compound & space group & case & functional & remark & result \\
\hline
durangite (NaAlAsO₄F) & - & (010) slab, film thickness 8.5 Å & SevenNet-l3i5+D3(BJ) (machine-learned potential) & - & specific surface energy 2.37 J/m² \\
Mg2Rh5B4 & Fmmm & N substituting for B, 8.33% N & rev-vdW-DF2 & - & electronic density of states near the Fermi level (within about 0.4 eV) 0.217 states/eV per atom \\
BaRhZn₂ & R3m & (11-20) slab, film thickness 6.5 Å & PET-OMat-S (machine-learned potential) & - & specific surface energy 0.64 J/m² \\
CsNiC₂N₂Br & I4/mmm & - & r²SCAN & - & lattice parameter a 7.125 Å; lattice parameter c 11.54 Å \\
As₂Se₃ & C2/m & Ir substitutional on As (3-fold site), 1 in every 12 substituted & r2SCAN+rVV10 & - & lattice parameter a 13.54 Å; lattice constant b 3.720 Å; lattice parameter c 9.528 Å; average bond length at the dopant site (3 nearest neighbors) 2.450 Å; volumetric strain based on volume per atom -1.177 % \\
CrAlF₆ & P-31c & - & HSE06 & - & computed maximum bandgap in the neighbourhood of the Fermi energy 5.594 eV; computed E_LUMO − E_HOMO 5.594 eV; largest local magnetic moment (spin contribution) 2.593 μ_B \\
Sc₂MnGe₂ & P4/mbm & (100) slab, film thickness 13.0 Å & PET-OMat-S (machine-learned potential) & not the ground state & specific surface energy 1.60 J/m² \\
HgI₂Cl & P1 & - & HISS & - & computed maximum bandgap in the neighbourhood of the Fermi energy 3.140 eV; computed E_LUMO − E_HOMO 3.140 eV \\